- vacuum-separated ZrO2 (-111) slab containing 6 cation layers and constructed from the monoclinic structure (space group P21/c), with 2 H2O taken up on each face, doped with 1 Al for Zr and 1 interstitial H per 44 Å² cell, dopants in the middle layers: LDA on r2SCAN+rVV10 geometries (remark: not checked against measurements; sensitive to the arrangement of H) magnitude of the dopant-induced change in the vacuum potential step across the slab 0.24 eV